Computed values

ScInO₃ [R3̄], +1% biaxial strain in the (0001) plane
functional: GGA-PBEsol
remark: without LO-TO splitting
ω_max(Γ): 590 1/cm